Formula & System & Functional & Remark & ¹⁷O C_Q [MHz] \\
\hline
low-density amorphous InGaZnO$_4$ (5.24 g/cm³) & O atom (bonded to 3 Ga; 3.46 Å from the defect) at an O vacancy holding two H (charge 0; as two H on metals; the missing O was bonded to 1 In, 1 Ga and 1 Zn; nearest metals Ga at 1.7 Å, Zn at 1.8 Å, In at 2.7 Å, Zn at 2.8 Å and In at 3.5 Å) & LAK on r2SCAN geometries & such values missed their lab check; a learned potential made the glass & 4.67 \\